DFT results

monoclinic GeSb4SnTe8 in C2/m, #12; vdW-DF-cx; ΔHf: -0.16 eV per atom
(010)-oriented monoclinic AlIn2PSb2 surface in Cm, #8, 8.8-Å-thick slab; PBEsol; average nearest-neighbor distance ⟨dNN⟩: 2.520 Å; extent of the slab's atomic coordinates along the surface normal: 7.374 Å; minimum nearest-neighbour distance: 2.318 Å
MgCd3O4 in Amm2, (010) surface, 13.0 Å film; PBEsol; CBM depth below vacuum: 5.03 eV
(11-20)-oriented trigonal ordered In0.5Al0.5N surface in P3m1, #156, 6.7-Å-thick slab; PBE+D3; VBM depth below vacuum: 5.42 eV
orthorhombic PdPtSi2 in Pmn21, #31; PBE; density of electronic states g(E) within roughly 0.2 eV on either side of the Fermi level: 0.254 states/eV per atom
tetragonal CaMnSi in P4/nmm, #129; MACE-MPA-0 (machine-learned potential); ΔHf: -0.39 eV per atom
trigonal Ge2SbScSe5 in P3m1, #156, sheet, 1 ML; optB88-vdW; theoretical bandgap energy: 0.88 eV
rhombohedral MoN3Ta2 in R32, #155; PBEsol; density of electronic states g(E) within roughly 0.4 eV on either side of the Fermi level: 0.338 states/eV per atom; shear modulus (VRH average): 216.4 GPa; Hill-averaged Young's modulus: 542.6 GPa; largest normal-mode wavenumber at the simulation cell's Brillouin-zone center: 575.0 cm-1; energy relative to the composition-weighted average of MoN and TaN in their P-6m2 forms: -2.395 meV/atom; Poisson's ratio νH in the Hill approximation: 0.253
Cu3Au-type Ni3Pt; AM05; density of electronic states g(E) within roughly 0.4 eV on either side of the Fermi level: 1.464 states/eV per atom; electron spin polarization in an energy window around EF: -56.66 %; largest single-site spin moment (m_max): 0.753 Bohr magnetons
monoclinic BiCl4Li in C2/m, #12; LDA (remark: doubtful); me*: 0.69 m₀
cubic LiPt in Pm-3m, #221, neutral vacancy on the Li sublattice (V_{Li}), 32-atom simulation cell, Pt-rich chemical potentials; PBE; E_f: 1.00 eV
hexagonal AuZn in P63/mmc, #194, neutral antisite Au on the Zn sublattice (Au_{Zn}), calculated in a cell of 32 atoms; WC (remark: doubtful: the k-mesh, or the interpolation on it, may be too coarse); density of electronic states g(E) within roughly 0.4 eV on either side of the Fermi level: 0.260 states/eV per atom
(10-10)-oriented L11 CuPt surface in R-3m, #166, 4.7-Å-thick slab; PBE; surface energy per unit area: 1.74 J m⁻²
Ge4H, sheet, Br substitution at the outermost H sites; r²SCAN; VBM depth below vacuum: 5.72 eV
trigonal ordered Cd0.5Hg0.5Te in P3m1, #156; PBE+rVV10L (remark: doubtful: it includes the strain energy of another functional's geometry); ΔHf: -0.24 eV per atom
rhombohedral FePd (iron palladium) in R-3m, #166; MACE-MPA-0 (machine-learned potential); K0: 164 GPa